Computed values

Q: What does r²SCAN with spin–orbit coupling give for p-type transport in PbCsF3 (space group R3c)?
A: The peak relaxation-time-normalized power factor at 300 K is 3.4 ×10¹⁰ W/(m K² s), the peak relaxation-time-normalized power factor at 600 K is 9.6 ×10¹⁰ W/(m K² s) and the peak relaxation-time-normalized power factor at 900 K is 22 ×10¹⁰ W/(m K² s).

Q: What does HSE06 with spin–orbit coupling give for p-type transport in low-cristobalite AlPO4 (space group C222_1)?
A: The S (900 K, doping 1e+18 cm⁻³) is 831 uV/K, the S (900 K, doping 1e+19 cm⁻³) is 633 uV/K, the S (900 K, doping 1e+20 cm⁻³) is 435 uV/K and the S (900 K, doping 1e+21 cm⁻³) is 243 uV/K.